DFT results

crystal  symmetry  case  theory  remark  step dipole moment per repeat unit (positive when it reduces the work function) [D]
Ir  Fm-3m, #225  step running along the [001] direction on the (110) facet, no reconstruction, monolayer-high, from the (430) vicinal surface with 9.5 Å wide terraces  DFT-PBEsol  rough, as it depends on the slab's thickness; such dipoles came out smaller than the few measured ones  0.018
W  Im-3m  step along [0-11] (that of faces tilted towards (100)) on the (211) surface, unreconstructed, one layer high, from the vicinal (833) surface with terraces 10.0 Å wide  r2SCAN+rVV10 on rescaled PBEsol geometries  such dipoles came out smaller than the few measured ones  0.225
Co  Fm-3m, #225  step running along the [011] direction on the (100) facet, no reconstruction, monolayer-high, from the (3 -1 1) vicinal surface with 3.7 Å wide terraces  LDA on rescaled PBEsol geometries  such dipoles came out smaller than the few measured ones  0.061
Rh  Fm-3m, #225  step running along the [001] direction on the (110) facet, no reconstruction, monolayer-high, from the (320) vicinal surface with 6.7 Å wide terraces  LDA on rescaled PBEsol geometries  rough, as it depends on the slab's thickness; such dipoles came out smaller than the few measured ones  0.021